First-principles data

Crystal; Space group; Functional; Remark; Result
HfZrTiTeS5; P1; HSE06+D3(BJ); -; "hole eff. mass (directional harmonic avg.) 0.466 m_0; ΔE_mix vs. P312 HfZrTiS6 and P312 HfZrTiTe6 17.53 meV atom⁻¹"
LiZrNO; Pmmn; DFT-PBEsol; doubtful; hole eff. mass (directional harmonic avg.) 0.455 m_0
monoclinic SnAg2SeSTe; Cc, monoclinic; mBJ; -; hole eff. mass (directional harmonic avg.) 0.348 m_0
Ge3SeS5; R3; r2SCAN+D3(BJ); -; hole eff. mass (directional harmonic avg.) 0.483 m_0